DFT results

Ag2Au3Zn6 [Cmmm, no. 65] by DFT (r2SCAN) -> cell volume per atom 16.2 A^3/atom
Au5Al2 [C2/c] by DFT (r2SCAN) -> density of states at the Fermi level 0.25 per eV per atom
Sr2Cu4AlSi [P-3m1, no. 164] by DFT (r2SCAN) -> mean net atomic charge of Sr from Bader analysis 1.35 e, mean net atomic charge of Cu from Bader analysis -0.84 e, mean net atomic charge of Al from Bader analysis 1.25 e, mean net atomic charge of Si from Bader analysis -0.58 e
NaPtF5 [C2/c, no. 15] by r2SCAN + SOC -> spin splitting of the valence band 0.00 meV, coefficient α of the SOC-induced valence-band spin splitting 0.00 eV Å, conduction band spin-splitting energy 0.00 meV, spin-splitting coefficient α_CB 0.00 eV Å
Ra(OH)2·H2O [Pmc21, no. 26] by r2SCAN+rVV10 shifted to the HSE06 gap -> index of refraction along a at a wavelength of 589 nm 1.68, refractive index at 589 nm for light polarized along b 1.66, refractive index n_c at 589 nm 1.65
CuInSn4 [C2/c, no. 15] by DFT (r2SCAN) -> ε′(633 nm) -31, imaginary dielectric function ε_2(633 nm) 27
SrZn3Sn3 [R-3m, no. 166] by DFT (r2SCAN) -> ε″ (interband, 3 eV) 18, ε″ (interband, 5 eV) 4.6
Ag3Zn2 [I4/mmm, no. 139] by DFT (r2SCAN) -> elastic stiffness constant C11 139 GPa, elastic stiffness constant C12 80.3 GPa, elastic stiffness constant C13 104 GPa, elastic stiffness constant C33 105 GPa, elastic stiffness constant C44 59.5 GPa, elastic stiffness constant C66 32.7 GPa
Ce2CuSbS5 [Ima2, no. 46] by DFT (r2SCAN) -> formation energy relative to the convex hull 29 meV/atom, E_coh 4.71 eV atom⁻¹, ρ 5.44 g/cc, ΔH_f (incl. SOC) -1.463 eV atom⁻¹
Ac6MoO12 [R-3, no. 148] by DFT (r2SCAN) -> E_f -3.36 eV atom⁻¹
C32H26Mn2N4O10 [P-1] by r2SCAN+rVV10 -> E_f -0.37 eV atom⁻¹
Ba3Fe2NpO9 [P-3m1, no. 164] by r2SCAN+U -> effective mass of conduction electrons within the a–b plane 26 m_0